DFT results

Compound & Case & Method & Remark & Result \\
\hline
gaseous FeCl(CO)4 & name: tetracarbonylchloroiron & PBE0-D3(BJ)//ωB97X-D3(BJ) & not checked against measurements; a ground state's spin is unsure & adiabatic ionization potential 8.24 eV \\
gaseous Ru & name: ruthenium atom & ωB97M-V//ωB97X-D3(BJ) & not checked against measurements; an atom's spin-orbit lowering may be too small & adiabatic ionization potential 6.88 eV \\
gaseous YCl2(NHMe2) & name: dichloro(dimethylamine)yttrium & ωB97M-V//ωB97X-D3(BJ) & not checked against measurements & adiabatic ionization potential 5.35 eV \\
gaseous AlMe2(NH2) & name: amidodimethylaluminium & CCSD(T)//ωB97X-D3(BJ) & not checked against measurements & adiabatic ionization potential 9.05 eV \\
gaseous CuCl(NH2) & name: amidochlorocopper & ωB97M-V//ωB97X-D3(BJ) & not checked against measurements; the double hybrid and the other functionals disagree & adiabatic IE with rearrangement upon ionization 9.04 eV; vertical first electron affinity 2.58 eV; adiabatic electron affinity 2.70 eV; vertical photodetachment energy of the anion 3.09 eV \\
gaseous OsO3 & name: osmium trioxide & CCSD(T)//ωB97X-D3(BJ) & not checked against measurements & adiabatic ionization potential 11.12 eV; vertical first electron affinity 1.92 eV; adiabatic electron affinity 2.32 eV; vertical photodetachment energy of the anion 2.45 eV \\
gaseous GeOCl2 & name: dichlorooxogermanium & r2SCAN-D4//ωB97X-D3(BJ) & not checked against measurements & adiabatic ionization potential 10.30 eV; vertical first electron affinity 1.09 eV; adiabatic electron affinity 2.66 eV; vertical photodetachment energy of the anion 3.73 eV \\
gaseous PtHMe2 & name: hydridodimethylplatinum & ωB97M-V//ωB97X-D3(BJ) & not checked against measurements & adiabatic ionization potential 6.94 eV \\
gaseous VO & name: vanadium monoxide & ωB97M-V//ωB97X-D3(BJ) & - & adiabatic ionization potential 7.20 eV \\
gaseous FeBr(CO)3 & name: bromotricarbonyliron & ωB97M-V//ωB97X-D3(BJ) & not checked against measurements; far from the other functionals; a ground state's spin is unsure & adiabatic ionization potential 7.46 eV \\
gaseous NiF3 & name: nickel trifluoride & ωB97M-V//ωB97X-D3(BJ) & not checked against measurements; a ground state's spin is unsure & adiabatic ionization potential 13.60 eV \\
gaseous GeCl2Br2 & name: dibromodichlorogermane & ωB97M-V//ωB97X-D3(BJ) & not checked against measurements & adiabatic ionization potential 10.50 eV; vertical first electron affinity 0.98 eV; adiabatic electron affinity 2.19 eV; vertical photodetachment energy of the anion 3.54 eV \\
gaseous ZrF4(OH2) & name: aquatetrafluorozirconium & r2SCAN-D4//ωB97X-D3(BJ) & not checked against measurements; DFT may falsely share the charge between the ion's pieces & adiabatic ionization potential (cation consists of loosely bound fragments) 11.61 eV \\
gaseous SiH2Cl & name: chlorosilyl radical & CCSD(T)//ωB97X-D3(BJ) & - & adiabatic ionization potential 7.85 eV; adiabatic electron affinity 1.85 eV \\
gaseous Si(SiCl3)Cl2 & name: dichloro(trichlorosilyl)silicon & ωB97M-V//ωB97X-D3(BJ) & - & adiabatic ionization potential 7.45 eV \\
gaseous CH2(SiH3)2 & name: 1,3-disilapropane & r2SCAN-D4//ωB97X-D3(BJ) & - & adiabatic ionization potential 9.70 eV \\